Simulation summary

| formula | symmetry | system | functional | remark | substitution energy E_sub [eV] |
|---|---|---|---|---|---|
| Nb-Rh compound NbRh | P4/mmm, #123 | Pt substituting for Rh (PtRh), 1 in 16 | N12 | doubtful: it includes the strain energy of another functional's geometry | -0.5 |